Au3Cu2Ag3 (P-4m2), -3% biaxial strain in the (001) plane by MACE-MPA-0 (machine-learned potential) => energy relative to the unstrained cell 10.15 meV/atom, mean in-plane stress, positive in tension -3.589 GPa
HfZrGe2O8 (I-4), -0.8% biaxial strain in the (001) plane by DFT-PBE => energy relative to the unstrained cell 1.950 meV/atom, mean in-plane stress, positive in tension -3.586 GPa
La8N4S3Se3 (Pm), biaxially strained by -2.25% in the (001) plane by CHGNet 0.3.0 (machine-learned potential) => energy relative to the unstrained cell 5.527 meV/atom, mean in-plane stress, positive in tension -1.502 GPa
Al3In3N4As2 (P3m1), (0001) biaxial strain, ε∥ = +1.5%, ε⊥ = 0 by MACE-MPA-0 (machine-learned potential) => energy relative to the unstrained cell 5.061 meV/atom, mean in-plane stress, positive in tension 3.024 GPa
NiFeSi2 (Pmn2_1), biaxially strained by -1.5% in the (001) plane by DFT-PBEsol => energy relative to the unstrained cell 6.101 meV/atom, mean in-plane stress, positive in tension -5.615 GPa, density of states within about 0.2 eV of the Fermi level 0.111 states/eV per atom
ordered Ga0.75Al0.25Sb (R3m), sheared by +1.12% between the [0001] and [1-100] axes by DFT (LDA) => energy relative to the unstrained cell 0.317 meV/atom, shear stress 0.324 GPa
KBa4Sb3O (I4/mcm), -2.25% biaxial strain in the (010) plane, other dimensions held by DFT-PBE => energy relative to the unstrained cell 7.589 meV/atom, mean in-plane stress, positive in tension -1.537 GPa
ZrCu (Cm), +2.4% strain along [100], no Poisson relaxation by EAM (force field) (remark: doubtful: it relaxed to a cell whose proportions differ from the given one's by over 8%) => energy relative to the unstrained cell 6.087 meV/atom, uniaxial stress, positive in tension 4.334 GPa
cubic Na3SbS4, uniaxial strain ∥ [111]: +1% by MACE-MPA-0+D3(BJ) (machine-learned potential) => energy relative to the unstrained cell 0.100 meV/atom, uniaxial stress, positive in tension 0.131 GPa
marcasite FeS2 (Pnnm), -1.5% biaxial strain in the (001) plane by DFT-PBE => energy relative to the unstrained cell 7.126 meV/atom, mean in-plane stress, positive in tension -5.533 GPa
ordered Hg0.5Zn0.5S (Cm), (001) biaxial strain, ε∥ = +1.6%, ε⊥ = 0 by PET-MAD-S 1.6+D3(BJ) (machine-learned potential) => energy relative to the unstrained cell 5.096 meV/atom, mean in-plane stress, positive in tension 2.196 GPa
InGa3As2Sb2 (Cmm2), +1% biaxial strain in the (001) plane by PBE+D3 => energy relative to the unstrained cell 1.428 meV/atom, mean in-plane stress, positive in tension 0.757 GPa
GaInSSe (Pm), uniaxial strain ∥ [100]: +0.75% by SevenNet-l3i5+D3(BJ) (machine-learned potential) => energy relative to the unstrained cell 0.252 meV/atom, uniaxial stress, positive in tension 0.423 GPa
ZrTi2N3 (P-3m1), +1.5% biaxial strain in the (10-10) plane by PET-OMat-S (machine-learned potential) => energy relative to the unstrained cell 6.622 meV/atom, mean in-plane stress, positive in tension 6.732 GPa
Cd2HgSTe2 (Imm2), +1.6% uniaxial strain along [001], other dimensions held by Stillinger-Weber (force field) => energy relative to the unstrained cell 1.673 meV/atom, uniaxial stress, positive in tension 1.093 GPa
RbKSn2O3 (R-3m), +0.5% biaxial strain in the (0001) plane by DFT-PBEsol => energy relative to the unstrained cell 0.230 meV/atom, mean in-plane stress, positive in tension 0.521 GPa